According to MACE-MPA-0+D3(BJ) (machine-learned potential), Cd2Sn2PSb3 in C2, no. 5 (+1.2% biaxial strain parallel to (001)) has an energy relative to the unstrained cell of 1.151 meV/atom and a mean in-plane stress, positive in tension of 0.477 GPa.